At the r2SCAN+rVV10 level, the reaction Hf(MeCp)2Me2 → C14H19Hf* + H* (by C-H scission; Hf(MeCp)2Me2 = dimethylbis(methylcyclopentadienyl)hafnium) at a full inhibitor layer of (dimethylamino)trimethylsilane (bound by SiMe3(NMe2) → SiC5H14N* + ½ H2; 1.9 per nm²) on bare Ru(0001) surface (1.57 nm² supercell) (remark: the inhibitors move aside, over an unknown barrier) shows a QTAIM charge of the reacting Ru atom at the transition state of 0.07 e, a QTAIM charge of the reacting C atom at the transition state of -0.24 e and a QTAIM charge of the reacting H atom at the transition state of -0.04 e.